Computed values

Si-C scission in Si(OH)3-C2H5 by H3O⁺-mediated hydrolysis in water, modelling a low-k film before or after plasma exposure, 3 further explicit waters, etchant at 1 mol/L, dissociative path
functional: r²SCAN-D4/SMD//B3LYP-D4
remark: this method missed its lab check; probably too high, as the hydronium must stay beside the bond
Gibbs energy of the reactant complex relative to the separated reactants (25 °C): 21.5 kJ/mol
Gibbs energy of the first transition state relative to the separated reactants (Si-C breaks and H transfer, 25 °C): 152.9 kJ/mol
Gibbs energy of the intermediate relative to the separated reactants (with the bond broken and nothing in its place, 25 °C): 113.7 kJ/mol
Gibbs energy of the product complex relative to the separated reactants (25 °C): -64.0 kJ/mol